DFT results

Calculations on diffusion of the pair of substitutional As and a vacancy on Si sites along the Σ13 (510)[001] symmetric tilt grain boundary in diamond-cubic Si (charge 0) with DD-PBE0 (remark: not checked against measurements) yield a segregation energy relative to the same defect in bulk Si (negative = favorable) of -1.33 eV.